| crystal | symmetry | system | method | remark | result |
|---|---|---|---|---|---|
| Be2 Cd1 Se5 Zn2 | R3m | neutral Se self-interstitial, relative to the pure elements, supercell of 40 atoms | r2SCAN | - | formation energy E_f 1.9 eV |
| Al3 Nb1 Pt12 | P4/mmm | neutral Pt vacancy (site 1 of 5), 32-atom host supercell | r2SCAN | - | average outward movement of the atoms coordinating the defect site -0.043 Å; maximum host-atom displacement 0.069 Å |
| O1 P3 S4 Sc8 | R-3m | I incorporated on the S sublattice (site 1 of 2), 1 in every 8 substituted | r2SCAN | - | lattice parameter a 7.336 Å; unit cell dimension c 18.25 Å; average distance from the dopant site to its 6 nearest neighbors 2.995 Å; relative change in volume per atom 2.286 % |
| Cu5 S7 Si2 | P1 | Zn incorporated on the Si sublattice, 1 in every 4 substituted | HSE06 | - | near-Fermi-level density of states (DOS, window half-width ≈ 0.4 eV) 0.349 states/eV per atom |
| TaPd2 | Immm | (010) surface, 9.6 Å film | HSE06 | doubtful: it includes the strain energy of another functional's geometry | surface energy per unit area 2.6 J/m2 |
| As1 Nb1 O5(100) | P4/n | t_film = 16.5 Å | optB86b-vdW | doubtful: it includes the strain energy of another functional's geometry | surface energy per unit area 1.2 J/m2 |
| zincblende ZnPo(110) | - | t_film = 15.5 Å | optB86b-vdW | - | computed band-gap energy 0.4 eV |
| Ba2 S3 Y1(010) | C2/m | t_film = 12.6 Å | PBEsol | - | surface energy per unit area 1.0 J/m2 |
| cubic AlSb | - | Ta incorporated on the Al sublattice, 1 in every 27 substituted | r2SCAN | - | substitution energy E_sub 2.9 eV |
| Al2 As1 B1 P2(11-20) | P3m1 | t_film = 3.7 Å | PBEsol | - | ionization potential 5.6 eV |
| Ag2TeS3 | Cc | (010) surface, 5.7 Å film | PBEsol+D3 | - | computed direct gap E_g,dir 1.551 eV |
| MoCrPt14 | P4/mmm | neutral Cr-on-Pt antisite (site 3 of 5), 32-atom cell | r2SCAN | - | near-Fermi-level density of states (DOS, window half-width ≈ 0.4 eV) 1.028 states/eV per atom; spin polarisation of the electronic states near the Fermi level 20.45 %; net magnetic moment of the simulation cell (spin only) 6.968 Bohr magnetons; highest spin moment of any atom 3.145 Bohr magnetons |